Crystal	Case	Theory	Remark	Isotropic hyperfine constant A_iso of ¹¹⁵In [MHz]	Principal ¹¹⁵In hyperfine coupling constant of least magnitude [MHz]	Principal value of A(¹¹⁵In) with the second-largest magnitude [MHz]	¹¹⁵In hyperfine coupling tensor principal component (largest in magnitude) [MHz]
amorphous InGaZnO₄ cooled from the melt at 3 K/ps	In atom (neighbours O at 2.05, 2.16, 2.19 and 2.37 Å; nearest metal Zn at 2.95 Å; 2.04 Å from the defect) at an O vacancy holding one H (charge 0; as H on metal; the missing O was bonded to 1 In, 1 Ga and 1 Zn; nearest metals Ga at 2.0 Å, In at 2.0 Å, Zn at 2.1 Å, Zn at 2.8 Å and Ga at 3.0 Å)	DFT-r2SCAN	not checked against measurements; a learned potential made the glass; it may ionize in a larger cell; this method's Ga and In couplings were 30 to 70% too small in two measured radicals; the isotropic part lacks core polarization; this form is never the stable one in HSE06	1543	1511	1513	1604